Compound, Case, Functional, Remark, Bader atomic charge q(Cl) in the electronic ground state [e], "net Bader charge of the core-ionized chlorine atom, core-hole charge included [e]", Gain in QTAIM electron population of the adsorbate due to the core hole (exaggerates the charge transfer)
bare Ru(0001) surface, "Cl atom (bonded to 3 Ru of the surface) of the adsorbed product of the step HfCl4 → HfCl3* + Cl*, θ = 0.99 nm⁻²", r2SCAN on r2SCAN+rVV10 geometries, the product may have lower forms, -0.46, -0.02, 0.62
clean NiSi(010) slab (Miller indices referred to the Pnma cell with b shortest), "Cl atom (bonded to Si of the surface) of reacted HCl (split into Cl (on Si) and H (on Si)), θ = 0.89 nm⁻²", r2SCAN on r2SCAN+rVV10 geometries, "the thin slab distorts; the surface is metastable, as it has a lower form; other products may be lower", -0.76, -0.08, 0.32